Compound & System & Method & Strain energy [meV/atom] & Uniaxial stress (tension positive) [GPa] \\
\hline
cubic gallium arsenide & +1.6% uniaxial strain along [110] & DFT-LDA & 2.037 & 1.824 \\